DFT results

PBEsol gives a neutral magnesium-on-aluminum antisite defect in Al2 Cd1 Ga2 Mg1 O8 (Imm2) (28-atom simulation cell) a total magnetization of the cell of 0.999 μB and a largest atomic spin magnetic moment of 0.124 μB.